Simulation summary

compound & space group & theory & result \\
\hline
Fr2UO2S2 & C2/m & HSE06 hybrid DFT & computed minimum direct energy gap 2.73 eV; computed band gap including spin-orbit coupling 2.30 eV; computed minimum direct band gap with spin-orbit coupling 2.38 eV \\
TiMnRuGe & I-4m2 & r2SCAN meta-GGA & plasma frequency 1.26 eV; r.m.s. Fermi speed 1.92 ×10⁵ m/s; interconnect figure of merit ρλ 65.1 ×10⁻¹⁶ Ω m²; ħω_p,min 1.22 eV; max. plasma freq. 1.29 eV; resistivity × MFP along the best axis 64.7 ×10⁻¹⁶ Ω m² \\
Ga5P3Te2S & Pmm2 & r2SCAN meta-GGA & electron effective mass 0.21 m_0 \\
Pr5As2O10Cl & C2/m & r2SCAN meta-GGA & hole effective mass along c 2.9 m_0; hole effective mass along a* 7.4 m_0; mh* (∥ b) 7.8 m_0 \\